{"formula": "In2S3", "sg": "Imm2", "case": "(110) surface, 11.2 Å film", "xc": "MGGAC", "ionization potential [eV]": 7.1}
{"formula": "(11-20) MgCdHg2Te4 surface", "sg": "No. 160", "case": "4.6-Å-thick slab", "xc": "HSE12", "ionization potential [eV]": 5.9}
{"formula": "Li4SrAs2", "sg": "R-3m", "case": "(11-20) surface, 10.9 Å film", "xc": "GGA-PBEsol", "ionization potential [eV]": 3.9}
{"formula": "(11-20) barium zirconium oxide surface", "sg": "No. 167", "case": "8.9-Å-thick slab", "xc": "HISS", "ionization potential [eV]": 7.4}
{"formula": "(100) HgZn2S3 surface", "sg": "No. 44", "case": "7.8-Å-thick slab", "xc": "HSE06 hybrid DFT", "ionization potential [eV]": 6.6}
{"formula": "(001) BiF2Cl surface", "sg": "No. 63", "case": "3.6-Å-thick slab", "xc": "r2SCAN meta-GGA", "ionization potential [eV]": 8.3}
{"formula": "InGaSTe", "sg": "R3m", "case": "sheet, 1 layer", "xc": "rVV10", "remark": "doubtful", "ionization potential [eV]": 6.2}
{"formula": "(101) dilithium oxide surface", "sg": "No. 136", "case": "10.0-Å-thick slab", "xc": "DFT-LDA", "ionization potential [eV]": 4.3}